Simulation summary

## HfZrO4 (HZO) in Cmmm, Gd_Zr center
r²SCAN results
unpaired electrons outside 4f shells (charge 0): 1
unpaired electrons outside 4f shells (charge -1): 0.0

## ordered In0.125Al0.875N in No. 8, erbium dopant on an indium site, ordered phase of the alloy
r²SCAN results
unpaired electrons outside 4f shells (charge +1): 1
unpaired electrons outside 4f shells (charge 0): 0.0